First-principles data

1. GaAlTeS (P3m1, no. 156): HSE06+D3(BJ) calculated band gap 1.43 eV
2. SrCaSc2As2O2 (Pm), on the lattice of SrCaSc2P2O2: GGA-PBEsol calculated band gap 0.43 eV
3. Ag₂Ga₂TeSe₃ (C2, no. 5): r2SCAN-L calculated band gap 0.64 eV
4. Hg₂Zn₃S₄Se (R3m, no. 160): mBEEF calculated band gap 0.28 eV
5. CePdAs (P6₃/mmc, no. 194): GGA-PBEsol calculated band gap 0.00 eV
6. Pt₃Cd (P4/mmm, no. 123): r²SCAN calculated band gap 0.00 eV
7. LaSc₃S₄ (Pm3̄m, no. 221), +0.75% biaxial strain in the (001) plane: MS2 calculated band gap 0.00 eV
8. RbK₃Zn₂As₂H₂ (Pm, no. 6): evGW@r2SCAN calculated band gap 3.22 eV
9. Au₄BP (P4/mmm, no. 123): HSE calculated band gap 0.00 eV
10. CsRbNa₂TiTe₄ (P2, no. 3): HISS calculated band gap 2.32 eV
11. Zr₅Hg (P4/mmm, no. 123): WC calculated band gap 0.00 eV
12. TiP-type hafnium monophosphide: GGA-PBEsol calculated band gap 0.00 eV
13. PdAuSn₄ (P4/mmm, no. 123): MS-B86bl calculated band gap 0.00 eV
14. Sc₂ZrPd₂Pt (Immm, no. 71): r²SCAN calculated band gap 0.00 eV
15. BaGaSi (P6̄m2, no. 187), on the lattice of BaCuSi: HSE12 calculated band gap 0.00 eV
16. In₆P₂AsSb₃ (P3m1, no. 156): r2SCAN0 calculated band gap 0.37 eV